At the VASP (PBEsol) level, ZnTe, doped with 10^17 cm⁻³ P, grown at 700 °C with anion share 0.1 (remark: in holes, at the solubility limit) shows a log₁₀ of the upper limit on doping in cm⁻³ of 20.05.
At the VASP (PBEsol with hybrid band edges) level, SiGe alloy (Ge fraction: 10%, dopant: Ga, doping level: 10^20.22/cm³, growth temperature: 900 °C) (remark: in holes, at the solubility limit) shows a log₁₀ of the upper limit on doping in cm⁻³ of 19.64.
According to VASP (PBEsol), germanium containing 10^18 cadmium atoms per cm³ and grown at 900 °C (remark: in holes, at the solubility limit) has a log₁₀ of the upper limit on doping in cm⁻³ of 19.08.
At the VASP (PBEsol with hybrid band edges) level, Ge, doped with 10^20 cm⁻³ Ga, grown at 900 °C with 10^0 bar of hydrogen, annealed at 725 °C (remark: in holes, at the solubility limit) shows a log₁₀ of the upper limit on doping in cm⁻³ of 20.67.
At the DFT code (r2SCAN) level, GaSb, doped with 10^19.7 cm⁻³ Ge, grown at 700 °C with anion share 0.5 and 10^−2.5 bar of hydrogen, annealed at 375 °C (remark: in holes, at the solubility limit) shows a log₁₀ of the upper limit on doping in cm⁻³ of 20.43.
According to HSE06 defect energies in mass action, the 4H polytype of SiC containing 10^20.3 Al dopant atoms/cm³ after growth at 2200 °C with anion share 1 (remark: in holes, at the solubility limit) has a log₁₀ of the upper limit on doping in cm⁻³ of 19.38.
At the VASP (PBEsol with hybrid band edges) level, SnSe, doped with 10^19.83 cm⁻³ Na, grown at 300 °C with anion share 1 (remark: in holes, at the solubility limit) shows a log₁₀ of the upper limit on doping in cm⁻³ of 19.42.
According to VASP (PBEsol with hybrid band edges), 20% GaSe-alloyed InSe:Cd (N_Cd = 10^17.6 cm⁻³, T_growth = 650 °C, anion share = 0.72) (remark: in holes, at the solubility limit) has a log₁₀ of the upper limit on doping in cm⁻³ of 15.90.
According to HSE (25% exact exchange, 33% in cubic BN) defect energies in mass action, BP, doped with 10^19.7 cm⁻³ Be, grown at 1100 °C with anion share 0.29 (remark: in holes, at the solubility limit) has a log₁₀ of the upper limit on doping in cm⁻³ of 18.83.
At the DFT code (r2SCAN) level, SnS:K (N_K = 10^20 cm⁻³, T_growth = 700 °C, anion share = 1) (remark: in holes, at the solubility limit) shows a log₁₀ of the upper limit on doping in cm⁻³ of 20.43.
According to our DFT code (r2SCAN), WS2:Nb (N_Nb = 10^19.8 cm⁻³, T_growth = 1100 °C, anion share = 0.83) (remark: in holes, at the solubility limit) has a log₁₀ of the upper limit on doping in cm⁻³ of 20.87.
According to our DFT code (r2SCAN), MoS2, doped with 10^20.5 cm⁻³ Nb, grown at 1100 °C with anion share 0.3 (remark: in holes, at the solubility limit) has a log₁₀ of the upper limit on doping in cm⁻³ of 20.55.